Simulation summary

RhPt5Zn4 (P4/mmm) | r2SCAN | average Rh Bader charge: 0.24 e | average Pt Bader charge: -0.58 e | average Zn Bader charge: 0.66 e
Ag3Ga8 (Pm-3m) | r2SCAN | Ag-4d N(E_F) per eV per Ag atom: 0.064 | Ga-4s N(E_F) per eV per Ga atom: 0.069 | Ga-4p N(E_F) per eV per Ga atom: 0.32
Ca2Au2Zn3 (C2/m) | r2SCAN | ε_1 at 633 nm: -12 | optical dielectric constant (imaginary part, 633 nm): 14
HfCoGa (P-62m) | r2SCAN (remark: metallic, and in good metals electrons carry most of the heat) | bulk/shear modulus ratio: 1.96 | longitudinal sound velocity v_L: 4.82 km s⁻¹ | transverse speed of sound: 2.66 km s⁻¹ | average sound velocity: 2.96 km s⁻¹ | Debye temp.: 357 K | lower limit of lattice thermal conductivity: 0.92 W/(m·K)
C6H14Cl2FeNO5 (P-1) | r2SCAN+rVV10 | paramagnetic Curie temperature θ_p: -95 K
Rh5AgGa4 (P4/mmm) | r2SCAN | V_zz(Ag): 1.39 ×10²¹ V/m² | (V_xx − V_yy)/V_zz at the Ag site: 0.00
Li3CaReN3 (R-3) | r2SCAN + SOC | energy separation of the spin-split valence bands: 0.00 meV | linear-in-k valence-band spin-splitting parameter: 0.00 eV Å | conduction-electron spin splitting: 0.00 meV | spin-splitting strength α in the conduction band: 0.00 eV Å
Sr2LaCu2GaO7 (Ima2) | r2SCAN | effective mass of holes in the b direction: 0.35 m_e | hole effective mass along the c axis: 0.53 m_e
Pd4Au5Zn (P4/mmm) | r2SCAN | formation enthalpy: -0.14 eV atom⁻¹
Zr2Co3Cu (P63/mmc) | r2SCAN | Zr-4d N(E_F) per eV per Zr atom: 1.10 | Co-3d N(E_F) per eV per Co atom: 0.97 | Cu-3d N(E_F) per eV per Cu atom: 0.13
LaCuAgSi2 (I-4m2) | r2SCAN | formation enthalpy: -0.52 eV atom⁻¹
InTi3Se6 (R-3) | r2SCAN+rVV10 | V_zz(In): -4.36 ×10²¹ V/m² | (V_xx − V_yy)/V_zz at the In site: 0.00 | absolute value of eQV_zz/h at the indium nucleus: 81.4 MHz | highest zero-field quadrupole resonance frequency of the In nuclei: 13.6 MHz | V_zz(Se): 2.74 ×10²¹ V/m² | (V_xx − V_yy)/V_zz at the Se site: 0.16
BaGdO3 (R-3c) | r2SCAN | Ba-5d N(E_F) per eV per Ba atom: 0.010 | Gd-5d N(E_F) per eV per Gd atom: 0.038 | Gd-4f N(E_F) per eV per Gd atom: 0.17 | O-2p N(E_F) per eV per O atom: 0.37
Zr5AuZn4 (P4/mmm) | r2SCAN | density of states at the Fermi level: 0.40 per eV per atom
Gd2Sc2Tl2O (I4/mmm) | r2SCAN | mean atomic volume: 22.7 Å³ per atom
YPt4Sn12 (Im-3) | r2SCAN | Im ε_inter at ħω = 3 eV: 14 | Im ε_inter at ħω = 5 eV: 6.1